First-principles data

1. shorted MIM structure with rhodium-terminated RhAl(001) plates and a (001)-oriented P4mm KNbO$_3$ insulator, 16 cation planes thick, ending in NbO2 below and KO above, CsCl-type RhAl strained to fit the film, abrupt single-domain model, polarized toward the top interface: r²SCAN+rVV10 (remark: not checked against measurements; the electrode is strained by up to 5.6%) ε$_{zz}$ at the film center (relative to bulk at the same in-plane lattice) -0.1 %
2. wurtzite GaN(0001) capacitor with short-circuited Nb(110) electrodes, 8 cation planes thick, bcc Nb strained to fit the film, single domain: r²SCAN+rVV10 (remark: not checked against measurements; an electrode reconstructed; an interface reacted) ε$_{zz}$ at the film center (relative to bulk at the same in-plane lattice) 0.0 %
3. Rh(001)/P4mm-KNbO$_3$(001)/Rh(001) junction in short circuit, 16 cation planes thick, ending in NbO2 below and KO above, fcc Rh strained to fit the film, abrupt single-domain model, polarized toward the top interface, reached by spontaneous reversal from the opposite polarity: r²SCAN+rVV10 (remark: not checked against measurements) ε$_{zz}$ at the film center (relative to bulk at the same in-plane lattice) -0.2 %, bulk ⟨Δz⟩ (mean out-of-plane polar cation–anion offset) 0.14 Å